compound	space group	case	functional	remark	result	lab value
ordered Si0.375Ge0.625	Cm	-	PBEsol	-	cell volume per atom 22.7 Å³/atom	-
TiSn3S4Se4	C2/m	neutral Sn(Se) center, pure-element reservoirs, 24-atom supercell	PET-MAD-S 1.6 (machine-learned potential)	-	defect formation energy 1.18 eV	-
ZrTi3Si8	Amm2	neutral Si vacancy (next to 2 Si, 4 Ti and 2 Zr), 36-atom cell	r²SCAN	-	DOS within ~0.4 eV of E_F 0.285 states/eV per atom	-
PdPt3S3Te	Pm	-	PBEsol	-	formation enthalpy -0.33 eV atom⁻¹	-
PuNi3-type ThFe3	-	-	SevenNet-0 (machine-learned potential)	-	elastic constant C44 23.62 GPa; Poisson's ratio from the Hill-averaged bulk and shear moduli 0.392	-
HfSeTe	P3m1	sheet, 1 layer	rev-vdW-DF2	-	N(E_F) 0.264 states/eV per atom	-
PtNi5(110) slab	Pmmm	8.4 Å thick film	LDA	-	net spin moment 0.63 Bohr magnetons per atom	-
PbSnO2(11-20) slab	R3m	3.8 Å thick film	LDA	-	ionization energy 4.96 eV	-
cubic Ag2O(111) slab	Pn-3m	10.9 Å thick film	PBE+D3(BJ)	doubtful: it includes the strain energy of another functional's geometry	E_surf 0.73 J/m^2	-
Al8Se5S3	P3m1	Zn substituting for Al (site 5 of 8), 1 in 24	r²SCAN+D3(BJ)	doubtful	net spin magnetization integrated over the cell 0.125 μB; max. atomic spin moment m_s 0.014 μB	-
Na2WO4	Fd-3m	neutral Na(W) center, pure-element reservoirs, 56-atom supercell	PBEsol	-	defect formation energy 15.85 eV	-
SiC(010) slab	Cm	5.6 Å thick film	PBE	-	work function Φ 4.83 eV	SiC (phase not stated): work function 4.4 eV